First-principles data

Within r²SCAN, an In atom (bonded to 6 O; 3.83 Å from the defect) at interstitial H (charge -1; as a hydroxyl; nearest metals Zn at 2.7 Å, Ga at 2.7 Å, Zn at 2.7 Å, In at 2.8 Å and In at 3.0 Å) in amorphous multicomponent oxide with In, Ga and Zn cations in a mole ratio of 4:2:3 (remark: such values missed their lab check, which had only other elements; a learned potential made the glass; metals trap two of the electrons, and in HSE06 such forms are almost never as stable as charge +1; includes a lasting rearrangement of the glass) is found to have a ¹¹⁵In C_Q of 96 MHz and a quadrupolar asymmetry parameter ηQ of 0.46.

Within LAK on r2SCAN geometries, an In atom (bonded to 6 O; to 5 O without the defect; 3.97 Å from the defect) at an O vacancy (charge +2; the missing O was bonded to 3 In; nearest metals In at 2.4 Å, In at 2.6 Å, In at 2.9 Å, Zn at 3.1 Å and In at 4.0 Å) in amorphous InGaZnO4 of low density (4.75 g/cm³) (remark: such values missed their lab check, which had only other elements; a learned potential made the glass) is found to have a ¹¹⁵In C_Q of -183 MHz.

An In atom (bonded to 5 O at 2.08 to 2.18 Å) in amorphous In2O3 (defect-free, quenched sample 2) was studied in HSE06 on r2SCAN geometries (remark: such values missed their lab check, which had only other elements; a learned potential made the glass), where its ¹¹⁵In C_Q equals 281 MHz.

An In atom (neighbours O at 2.11, 2.13, 2.15, 2.29, 2.31 and 2.36 Å; nearest metal Ga at 3.02 Å; 2.77 Å from the defect) at interstitial H (charge +1; as a hydroxyl; nearest metals Zn at 2.4 Å, In at 2.7 Å, Ga at 2.8 Å, In at 2.8 Å and Zn at 3.0 Å) in amorphous multicomponent oxide with In, Ga and Zn cations in a mole ratio of 5:1:3 was studied in LAK on r2SCAN geometries (remark: such values missed their lab check, which had only other elements; a learned potential made the glass), where its ¹¹⁵In C_Q equals 130 MHz and its quadrupolar asymmetry parameter ηQ equals 0.52.

Within LAK on r2SCAN geometries, an In atom (with a share of the trapped electrons; neighbours O at 2.12, 2.13, 2.17, 2.23 and 2.28 Å; nearest metal Zn at 2.82 Å; 2.1 Å from the defect) at an O vacancy (charge 0; the missing O was bonded to 3 In and 1 Zn; nearest metals Zn at 1.9 Å, In at 2.1 Å, In at 2.2 Å, In at 2.7 Å and Zn at 3.3 Å) in amorphous In-Zn oxide (In:Zn = 1:1) (remark: such values missed their lab check, which had only other elements; a learned potential made the glass; the structure isn't a minimum in HSE06; it may ionize in a larger cell) is found to have a ¹¹⁵In C_Q of 113 MHz and a quadrupolar asymmetry parameter ηQ of 0.50.

An In atom (bonded to 5 O; 3.51 Å from the defect) at interstitial H (charge +1; as a hydroxyl; nearest metals In at 2.6 Å, In at 2.7 Å, In at 2.8 Å, Ga at 2.9 Å and In at 3.5 Å) in indium gallium oxide (amorphous, 3 In per 1 Ga) was studied in LAK on r2SCAN geometries (remark: such values missed their lab check, which had only other elements; a learned potential made the glass), where its ¹¹⁵In C_Q equals -234 MHz.

Within LAK on r2SCAN geometries, an In atom (bonded to 5 O at 2.03 to 2.45 Å) in amorphous In-Ga-Zn oxide (In:Ga:Zn = 1:1:2) (defect-free, quenched sample 6) (remark: such values missed their lab check, which had only other elements; a learned potential made the glass) is found to have a ¹¹⁵In C_Q of -246 MHz.

An In atom (with a share of the trapped electrons; neighbours O at 2.23, 2.23, 2.24 and 2.38 Å; nearest metal In at 2.81 Å; 4.25 Å from the defect) at interstitial H (charge -1; as a hydroxyl; nearest metals Zn at 2.3 Å, Ga at 2.5 Å, In at 2.7 Å, In at 2.7 Å and In at 2.7 Å) in amorphous multicomponent oxide with In, Ga and Zn cations in a mole ratio of 3:2:1 was studied in r²SCAN (remark: such values missed their lab check, which had only other elements; a learned potential made the glass; it may ionize in a larger cell; metals trap two of the electrons, and in HSE06 such forms are almost never as stable as charge +1; includes a lasting rearrangement of the glass; the sign means little, as η is near 1), where its ¹¹⁵In C_Q equals -263 MHz and its quadrupolar asymmetry parameter ηQ equals 0.98.

An In atom (bonded to 6 O; 2.50 Å from the defect) at an O vacancy holding two H (charge +2; as one H on metal and a hydroxyl; the missing O was bonded to 3 In; nearest metals In at 1.8 Å, In at 2.5 Å, In at 2.7 Å, Zn at 3.3 Å and In at 3.5 Å) in amorphous multicomponent oxide with In, Ga and Zn cations in a mole ratio of 3:1:1 was studied in LAK on r2SCAN geometries (remark: such values missed their lab check, which had only other elements; a learned potential made the glass), where its ¹¹⁵In C_Q equals -296 MHz.

Within r²SCAN, an In atom (bonded to 5 O; to 6 O without the defect; 3.90 Å from the defect) at interstitial H (charge -1; as a hydroxyl; nearest metals In at 2.6 Å, Zn at 2.7 Å, In at 2.7 Å, In at 2.7 Å and Zn at 2.8 Å) in indium zinc oxide (amorphous, 2 In per 1 Zn) (remark: such values missed their lab check, which had only other elements; a learned potential made the glass; it may ionize in a larger cell; metals trap two of the electrons, and in HSE06 such forms are almost never as stable as charge +1; the sign means little, as η is near 1) is found to have a ¹¹⁵In C_Q of 211 MHz and a quadrupolar asymmetry parameter ηQ of 0.93.

Within LAK on r2SCAN geometries, an In atom (bonded to 5 O; 2.99 Å from the defect) at interstitial H (charge +1; as a hydroxyl; nearest metals Ga at 2.5 Å, Ga at 2.6 Å, In at 2.7 Å, In at 3.0 Å and In at 3.0 Å) in amorphous In-Ga oxide (In:Ga = 1:1) (remark: such values missed their lab check, which had only other elements; a learned potential made the glass) is found to have a ¹¹⁵In C_Q of -112 MHz.

Within HSE06 on r2SCAN geometries, an In atom (bonded to 6 O at 2.10 to 2.21 Å) in amorphous In-Ga-Zn oxide (In:Ga:Zn = 2:1:1) (defect-free, quenched sample 7) (remark: such values missed their lab check, which had only other elements; a learned potential made the glass) is found to have a ¹¹⁵In C_Q of 106 MHz.